amorphous HfO$_{2}$ capacitor with TaN(001) electrodes and 4.8 excess O atoms per nm², Hf atom (bonded to 1 H at 2.00 Å and 5 O at 2.01 to 2.27 Å; bonded to the added H; 3.4 Å into the amorphous HfO2 from the electrode's outer plane) at interstitial H (1.8 Å into the amorphous HfO2 from the electrode's outer plane) in a stack
functional: PBEsol ΔSCF on r2SCAN geometries
remark: atoms' shifts narrowly missed their lab check; one small model of the interface; the stack has a lower, rebuilt form; a final state screened by an electron from the metal, up to 1 eV under the poorly screened one; the oxide's binding energies are probably too high
Hf 4f binding-energy shift from gaseous HfF$_{4}$ (Fermi-level reference for the solid, vacuum-level reference for the gas): -8.15 eV

TiN(001)/m-HfO$_{2}$(010)/TiN(001) stack with 7.5 extra O atoms per nm², Hf atom (bonded to 7 O at 2.01 to 2.30 Å; 3.1 Å from the defect's centre; 3.1 Å into the monoclinic HfO2(010) from the electrode's outer plane) at interstitial H (2.1 Å into the monoclinic HfO2(010) from the electrode's outer plane) in a stack
functional: PBEsol ΔSCF on r2SCAN geometries
remark: atoms' shifts narrowly missed their lab check; one small model of the interface; the oxide's binding energies are probably too high
Hf 4f binding-energy shift from gaseous HfF$_{4}$ (Fermi-level reference for the solid, vacuum-level reference for the gas): -8.79 eV

monoclinic HfO$_{2}$(010) sandwiched between Mo(110) electrodes with 5.6 additional O atoms/nm², Hf atom (bonded to 7 O at 1.97 to 2.34 Å; bonded to the added O; 2.8 Å into the monoclinic HfO2(010) from the electrode's outer plane) at interstitial O (3.8 Å into the monoclinic HfO2(010) from the electrode's outer plane) in a stack
functional: r2SCAN ΔSCF
remark: atoms' shifts narrowly missed their lab check; one small model of the interface; includes a wider rearrangement of the stack; atoms move off their sites; a final state screened by an electron from the metal, up to 1 eV under the poorly screened one; the oxide's binding energies are probably too high
Hf 4f binding-energy shift from gaseous HfF$_{4}$ (Fermi-level reference for the solid, vacuum-level reference for the gas): -8.72 eV